Calculations on the gas-phase dissociation Si2HCl5 → Si(SiCl3)Cl2 + H (parent molecule: pentachlorodisilane) with CCSD(T)//ωB97X-D3(BJ) (remark: not checked against measurements) yield a bond dissociation energy at 0 K of 3.77 eV.
With DFT-HSE06, we obtain for nickel in an interstitial position (Ni_i) in tetragonal ZrO2 [P4_2/nmc, tetragonal] (Δμi = 0 for all elements, relative to the elemental phases) (remark: a lower state may be missing; a hybrid suits this metal reservoir poorly; not checked against measurements) a formation energy with Fermi level in mid gap of 1.26 eV, a most stable charge with Fermi level in mid gap of 2 e, a formation energy with Fermi level at valence band top (charge +4) of -7.19 eV, a formation energy with Fermi level at valence band top (charge +3) of -5.86 eV, a formation energy with Fermi level at valence band top (charge +2) of -4.48 eV and a formation energy with Fermi level at valence band top (charge +1) of -0.82 eV.
With r2SCAN+rVV10, we obtain for tricarbonyl(trimethylenemethane)ruthenium adsorbed on a full inhibitor layer of bis(dimethylamino)dimethylsilane (bound by SiMe2(NMe2)2 + H* → SiC4H12N* + C2H7N; 3.1 per nm²) on amorphous Ta2O5 surface with an OH density of 4.7 nm⁻² (A = 1.27 nm² per cell) (remark: one patch of a glass that a learned potential made; the slab has a lower form) a shortest distance from the molecule's H to an inhibitor's H of 2.20 Å, a height of the precursor's Ru above the undisturbed layer's top heavy atom of 2.0 Å and a net Bader charge of the adsorbed molecule of -0.01 e.
Calculations on rhombohedral LiTaO3 [R3c, rhombohedral] (LiNbO3-type crystal, [2-1-10] tensile test, cell otherwise free to relax) with DFT-r2SCAN yield a Young's modulus (at small strain) of 216 GPa.